Calculated properties

## orthorhombic Nb6AlSi2C3 (space group Cmcm, no. 63)
r²SCAN results
enthalpy of mixing ΔH_mix from the P63/mmc end members Nb2AlC and Nb2SiC: 19.44 meV per atom